* Bi2CoRuO8 [Cmmm]: r2SCAN+U averaged Bi self-IFC 343 N/m, averaged Co self-IFC 167 N/m, averaged Ru self-IFC 437 N/m, averaged O self-IFC 170 N/m
* GaGeSe3 [P-31m, no. 162]: r2SCAN+rVV10 averaged Ga self-IFC 77 N/m, averaged Ge self-IFC 233 N/m, averaged Se self-IFC 115 N/m
* Sr2P2Se6 [P21/c, no. 14]: r2SCAN+rVV10 averaged Sr self-IFC 59 N/m, averaged P self-IFC 307 N/m, averaged Se self-IFC 118 N/m
* BaGa4 [I4/mmm]: DFT (r2SCAN) averaged Ba self-IFC 72 N/m, averaged Ga self-IFC 77 N/m
* BaBiCuSe3 [P21/m]: r2SCAN+rVV10 averaged Ba self-IFC 65 N/m, averaged Bi self-IFC 87 N/m, averaged Cu self-IFC 40 N/m, averaged Se self-IFC 80 N/m
* CuNiF6 [R-3]: r2SCAN+U averaged Cu self-IFC 373 N/m, averaged Ni self-IFC 353 N/m, averaged F self-IFC 136 N/m
* CaIn2SnTe4 [P2/m, no. 10]: r2SCAN+rVV10 averaged Ca self-IFC 64 N/m, averaged In self-IFC 42 N/m, averaged Sn self-IFC 40 N/m, averaged Te self-IFC 55 N/m
* K5NaCe2(SO4)6 [C2/m]: r2SCAN+U averaged K self-IFC 43 N/m, averaged Na self-IFC 57 N/m, averaged Ce self-IFC 180 N/m, averaged S self-IFC 1237 N/m, averaged O self-IFC 355 N/m
* Ba3Te4O11 [P-1, no. 2]: DFT (r2SCAN) averaged Ba self-IFC 96 N/m, averaged Te self-IFC 491 N/m, averaged O self-IFC 188 N/m
* ZnBeSe2 [P3m1, no. 156]: DFT (r2SCAN) averaged Zn self-IFC 121 N/m, averaged Be self-IFC 97 N/m, averaged Se self-IFC 152 N/m
* Rb2SrP2O6 [C2/m, no. 12]: DFT (r2SCAN) averaged Rb self-IFC 39 N/m, averaged Sr self-IFC 131 N/m, averaged P self-IFC 906 N/m, averaged O self-IFC 300 N/m
* BaAl(BO3)F2 (barium aluminum borate difluoride) [P63/m, no. 176]: DFT (r2SCAN) averaged Ba self-IFC 88 N/m, averaged Al self-IFC 410 N/m, averaged B self-IFC 650 N/m, averaged O self-IFC 372 N/m, averaged F self-IFC 109 N/m